## Ti2AlC (P63/mmc), Mg migration by the interstitial mechanism
r2SCAN meta-GGA results
remark: not checked against measurements
E$_m$ in the (001) plane: 0.23 eV
upper limit on the migration energy for diffusion in all three dimensions: 7.44 eV
highest saddle-point energy along the Mg diffusion path relative to bulk Mg: 2.14 eV

## TiTaN$_2$ (I4$_1$/amd), interstitial Sn (Sn$_\text{i}$) diffusion, alloy with ordered site occupancies
r2SCAN meta-GGA results
remark: not checked against measurements
E$_m$ along [100]: 1.51 eV
migration barrier in all three dimensions: 1.53 eV
highest saddle-point energy along the Sn diffusion path relative to bulk Sn: 14.28 eV
true interstitial energy above the ground-state configuration on a host lattice site: 0.34 eV
activation energy for migration as a true interstitial, with no stop on a host atom's site: 1.99 eV

## OsAl (Pm$\bar{3}$m), Ta diffusion via vacancies, on the Al sublattice, in a pair with one Al vacancy
PBEsol on r2SCAN geometries results
remark: not checked against measurements; activation energies built on it missed their lab check
migration barrier in all three dimensions: 4.97 eV
highest saddle-point energy for solute jumps, relative to the most stable solute–vacancy pair: 4.97 eV

## PtAl$_2$ (platinum dialuminide) (Fm$\bar{3}$m), Li diffusion via vacancies, on the Al sublattice, in a pair with one Al vacancy
r2SCAN meta-GGA results
remark: not checked against measurements; activation energies built on it missed their lab check
migration barrier in all three dimensions: 0.98 eV
highest saddle-point energy for solute jumps, relative to the most stable solute–vacancy pair: 0.22 eV

## Mo$_2$C (dimolybdenum carbide) (Pbcn), La diffusion via vacancies, substituting for Mo, with an Mo vacancy partner, cell setting a < c < b
r2SCAN meta-GGA results
remark: not checked against measurements; activation energies built on it missed their lab check
E$_m$ along [20$\bar{1}$]: 4.83 eV
upper limit on the migration energy for diffusion in all three dimensions: 4.95 eV
highest saddle-point energy for solute jumps, relative to the most stable solute–vacancy pair: 3.90 eV

## HfC (hafnium carbide) (Fm$\bar{3}$m), Ni diffusion via vacancies, on the C sublattice, in a pair with one C vacancy
r2SCAN meta-GGA results
remark: not checked against measurements; activation energies built on it missed their lab check
migration barrier in all three dimensions: 3.16 eV
highest saddle-point energy for solute jumps, relative to the most stable solute–vacancy pair: 1.07 eV

## BN (F-43m), Ge migration by the interstitial mechanism, path: the lowest for long-range travel, charge 0
HSE06 hybrid DFT results
remark: not checked against measurements
migration energy ΔE$_m$: 6.14 eV
ΔV$_m$ (> 0 if the migration barrier rises under compression): -0.4 Å3
lowest slope of migration energy vs. tensile biaxial strain in the (001) plane among hop orientations: -70 meV/%
rate of change of the diffusion barrier with equibiaxial tensile strain in the (001) plane, highest value over orientations: 64 meV/%
lower limit over orientations of the slope of hopping barrier versus tensile strain, uniaxial loading along [110]: -127 meV/%
maximum strain derivative of the migration barrier over orientations, uniaxial stress along [110] (tensile strain positive): 122 meV/%

## Ta2C (P-3m1), Pt migration by the interstitial mechanism
optB86b-vdW on r2SCAN geometries results
remark: not checked against measurements; a lower path may be missing
E$_m$ in the (001) plane: 3.53 eV
upper limit on the migration energy for diffusion in all three dimensions: 3.86 eV
highest saddle-point energy along the Pt diffusion path relative to bulk Pt: 8.52 eV

## Ru$_2$Al$_3$ (I4/mmm), W diffusion via vacancies, on the Ru sublattice, in a pair with one Ru vacancy
RPBE on r2SCAN geometries results
remark: not checked against measurements; an upper bound; activation energies built on it missed their lab check
E$_m$ in the (001) plane: 3.05 eV
upper limit on the migration energy for diffusion in all three dimensions: 6.34 eV
highest saddle-point energy for solute jumps, relative to the most stable solute–vacancy pair: 2.49 eV

## diffusion of the Ti vacancy along the Σ11 (113)[1-10] symmetric tilt grain boundary in rock-salt TiN
RPBE results
remark: not checked against measurements
E$_m$ along [33$\bar{2}$]: 2.43 eV

## MoC (molybdenum monocarbide) (P$\bar{6}$m2), In diffusion via vacancies, on the Mo sublattice, in a pair with one Mo vacancy
PBEsol on r2SCAN geometries results
remark: not checked against measurements; activation energies built on it missed their lab check
E$_m$ in the (001) plane: 4.06 eV
upper limit on the migration energy for diffusion in all three dimensions: 4.15 eV
highest saddle-point energy for solute jumps, relative to the most stable solute–vacancy pair: 2.15 eV

## CuAl$_2$ (copper dialuminide) (I4/mcm), Ir diffusion via vacancies, begun from Ir on an Al site and an Al vacancy, lowest pair configuration with Ir relocated to an Cu site
PBEsol on r2SCAN geometries results
remark: not checked against measurements; a lower, disordered structure isn't counted; activation energies built on it missed their lab check
migration barrier in all three dimensions: 1.10 eV
highest saddle-point energy for solute jumps, relative to the most stable solute–vacancy pair: 1.10 eV

## RhAl (rhodium aluminide) (Pm$\bar{3}$m), Ru diffusion via vacancies, begun from Ru on an Al site and an Al vacancy, lowest pair configuration with Ru relocated to an Rh site
r2SCAN meta-GGA results
remark: not checked against measurements; an upper bound; activation energies built on it missed their lab check
migration barrier in all three dimensions: 2.26 eV
highest saddle-point energy for solute jumps, relative to the most stable solute–vacancy pair: 2.18 eV

## NbB$_2$ (niobium diboride) (P6/mmm), Na diffusion via vacancies, on the Nb sublattice, in a pair with one Nb vacancy
r2SCAN meta-GGA results
remark: not checked against measurements; the ideal crystal is unstable in this method; activation energies built on it missed their lab check
E$_m$ in the (001) plane: 6.30 eV
upper limit on the migration energy for diffusion in all three dimensions: 8.69 eV
highest saddle-point energy for solute jumps, relative to the most stable solute–vacancy pair: 3.20 eV

## alpha-quartz germanium dioxide, interstitial Hf (Hf$_\text{i}$) diffusion, path: the lowest for long-range travel along one line, charge +4
DFT (PBEsol) results
remark: not checked against measurements
migration energy ΔE$_m$: 1.05 eV

## cubic yttrium oxide, N–vacancy pair moving on the O sublattice, path: the lowest for long-range travel, charge -1
HSE06 hybrid DFT results
remark: not checked against measurements
migration energy ΔE$_m$: 2.21 eV

## TiSi2 (Cmcm), Ag migration by the vacancy mechanism, on Si's site, paired with a vacancy of Si, axes a < c < b
r2SCAN meta-GGA results
remark: not checked against measurements; activation energies built on it missed their lab check
E$_m$ along [100]: 0.84 eV
upper bound on the migration barrier within the (010) plane: 0.87 eV
upper limit on the migration energy for diffusion in all three dimensions: 2.30 eV
highest saddle-point energy for solute jumps, relative to the most stable solute–vacancy pair: 0.77 eV

## Nb2N (P-31m), Os migration by the interstitial mechanism
RPBE on r2SCAN geometries results
remark: not checked against measurements
E$_m$ in the (001) plane: 2.11 eV
migration barrier in all three dimensions: 2.78 eV
highest saddle-point energy along the Os diffusion path relative to bulk Os: 7.21 eV

## Ni$_3$Si (trinickel silicide) (Pm$\bar{3}$m), interstitial Ti (Ti$_\text{i}$) diffusion
optB86b-vdW on r2SCAN geometries results
remark: not checked against measurements
migration barrier in all three dimensions: 1.34 eV
highest saddle-point energy along the Ti diffusion path relative to bulk Ti: 4.09 eV
true interstitial energy above the ground-state configuration on a host lattice site: 1.26 eV
activation energy for migration as a true interstitial, with no stop on a host atom's site: 1.59 eV

## GaSb (gallium antimonide), interstitial Na (Na$_\text{i}$) diffusion, path: the lowest for long-range travel, charge +1
r2SCAN meta-GGA results
remark: not checked against measurements
migration energy ΔE$_m$: 0.93 eV
ΔV$_m$ (> 0 if the migration barrier rises under compression): 6.3 Å3
biaxial strain sensitivity of the activation energy for migration, (001) plane, tension positive: -24 meV/%
lower limit over orientations of the slope of hopping barrier versus tensile strain, uniaxial loading along [110]: -33 meV/%
maximum strain derivative of the migration barrier over orientations, uniaxial stress along [110] (tensile strain positive): 10 meV/%

## Al (aluminum) (Fm$\bar{3}$m), Ca diffusion via vacancies, on the Al sublattice, in a pair with one Al vacancy
PBEsol on r2SCAN geometries results
remark: not checked against measurements
migration barrier in all three dimensions: 0.58 eV
highest saddle-point energy for solute jumps, relative to the most stable solute–vacancy pair: 0.19 eV
vacancy–solute binding energy, positive for attraction: 0.20 eV

## the Si adatom on Si-terminated C11b MoSi2(112), top atoms shifted to the lowest form found in the cut's own cell
RPBE results
remark: the same calculation in r2SCAN missed its lab check on pure metals' adatoms; a lower path may exist; may depend on the cell's size; this form of the face wouldn't be stable in equilibrium
migration barrier parallel to [11$\bar{1}$]: 0.73 eV

## ScAl (Pm$\bar{3}$m), La diffusion via vacancies, begun from La on an Al site and an Al vacancy, lowest pair configuration with La relocated to an Sc site
optB86b-vdW on r2SCAN geometries results
remark: not checked against measurements; the whole cell distorts, so it may depend on the cell's size; an upper bound; activation energies built on it missed their lab check
migration barrier in all three dimensions: 2.90 eV
highest saddle-point energy for solute jumps, relative to the most stable solute–vacancy pair: 1.78 eV

## ZrB$_2$ (zirconium diboride) (P6/mmm), interstitial Si (Si$_\text{i}$) diffusion
optB86b-vdW on r2SCAN geometries results
remark: not checked against measurements; a lower path may be missing
E$_m$ in the (001) plane: 4.26 eV

## cubic BAs (F-43m), Ni migration by the interstitial mechanism, path: the lowest for long-range travel, charge 0
HSE06 hybrid DFT results
remark: not checked against measurements
migration energy ΔE$_m$: 1.09 eV
ΔV$_m$ (> 0 if the migration barrier rises under compression): 1.1 Å3
biaxial strain sensitivity of the activation energy for migration, (001) plane, tension positive: -15 meV/%
lower limit over orientations of the slope of hopping barrier versus tensile strain, uniaxial loading along [110]: -8 meV/%
maximum strain derivative of the migration barrier over orientations, uniaxial stress along [110] (tensile strain positive): -8 meV/%

## interstitial Al hopping along the (11$\bar{2}$1) twin boundary in WC-type TaN
RPBE results
remark: not checked against measurements; some host atoms leave their sites in the lowest form
E$_m$ along [11$\bar{2}$$\bar{6}$]: 3.66 eV

## diffusion of the pair of substitutional Cl and a vacancy on Co sites along the coincidence interface of Si-terminated CoSi2(111) with β-Si3N4(0001), matched at 4:1 surface cells, rotated by 0°, Si3N4 strained by -1.2% and -1.2%
DFT (PBEsol) results
remark: the same calculation in r2SCAN missed its lab check; an idealized interface; depends on the coverage, as the cell is narrow
E$_m$ along [$\bar{1}$01]: 2.55 eV
E$_m$ along [1$\bar{2}$1]: 2.55 eV

## TiSi (titanium monosilicide) (Pnma), interstitial Ge (Ge$_\text{i}$) diffusion, b < c < a
PBEsol on r2SCAN geometries results
remark: not checked against measurements
E$_m$ along [010]: 1.94 eV
migration barrier in all three dimensions: 2.20 eV
highest saddle-point energy along the Ge diffusion path relative to bulk Ge: 5.95 eV
true interstitial energy above the ground-state configuration on a host lattice site: 0.53 eV
activation energy for migration as a true interstitial, with no stop on a host atom's site: 1.41 eV

## Cu (Fm-3m), Rh migration by the vacancy mechanism, on Cu's site, paired with a vacancy of Cu
r2SCAN meta-GGA results
remark: not checked against measurements
migration barrier in all three dimensions: 1.25 eV
highest saddle-point energy for solute jumps, relative to the most stable solute–vacancy pair: 1.25 eV
vacancy–solute binding energy, positive for attraction: 0.00 eV

## Ni2Si (Pnma), Ni migration by the vacancy mechanism, self-diffusion, axes b < a < c
optB86b-vdW on r2SCAN geometries results
remark: not checked against measurements; activation energies built on it missed their lab check
E$_m$ in the (100) plane: 1.06 eV
upper limit on the migration energy for diffusion in all three dimensions: 1.32 eV

## AuAl$_2$ (purple plague) (Fm$\bar{3}$m), Ga diffusion via vacancies, on the Al sublattice, in a pair with one Al vacancy
r2SCAN meta-GGA results
remark: not checked against measurements; activation energies built on it missed their lab check
migration barrier in all three dimensions: 1.12 eV
highest saddle-point energy for solute jumps, relative to the most stable solute–vacancy pair: 0.88 eV

## rock-salt TaC (Fm-3m), N migration by the interstitial mechanism, path: the lowest for long-range travel
DFT (PBEsol) results
remark: not checked against measurements
migration energy ΔE$_m$: 0.97 eV
ΔV$_m$ (> 0 if the migration barrier rises under compression): -1.1 Å3
biaxial strain sensitivity of the activation energy for migration, (001) plane, tension positive: 41 meV/%
strain derivative of the migration barrier for uniaxial stress along [100] (tensile strain positive): 18 meV/%